| Compound | Symmetry | Functional | Bulk elastic modulus [GPa] |
|---|---|---|---|
| TaNbN | P4/nmm | PET-OMat-S (machine-learned potential) | 248 |
| Sr$_{3}$BaF$_{8}$ | Pm$\bar{3}$m | PBEsol | 70 |